{"formula": "O diffusing along the Rh(111)/TiN(111) CSL interface (N termination)", "case": "domain-matched at 16:13 surface unit cells, 13.9° twist, TiN carrying strains of -0.4% and -0.4%", "xc": "RPBE", "remark": "the same calculation in r2SCAN missed its lab check; an idealized interface; metastable, as the host can rebuild around the defect", "segregation energy from the energetically most favorable site in bulk rhodium (negative if exothermic) [eV]": -1.31}
{"formula": "Cu at the Σ3(112)[1-10] symmetric tilt GB in fcc Rh", "case": "1.41 at/nm² of solute", "xc": "RPBE", "remark": "the same calculation in r2SCAN missed its lab check", "segregation energy at the most stable site, relative to the most stable site in bulk Rh (negative = bound) [eV]": -0.12}